Calculated properties

Q: What does r2SCAN give for Mn2TiGe in Fm-3m?
A: The d ln M/d ln V is 1.22 and the modulus of hydrostatic compression is 96.7 GPa.

Task: estimate the r2SCAN+U result for CaTi4O8 in C2/m.
Answer: d ln M/d ln V 0.02 and modulus of hydrostatic compression 82.4 GPa

Task: estimate the r2SCAN result for NbCoRuGa in #216.
Answer: d ln M/d ln V 1.40 and modulus of hydrostatic compression 215 GPa

Task: estimate the r2SCAN result for Sc<sub>6</sub>C<sub>3</sub>Se<sub>2</sub> in #12.
Answer: d ln M/d ln V 1.69 and modulus of hydrostatic compression 101 GPa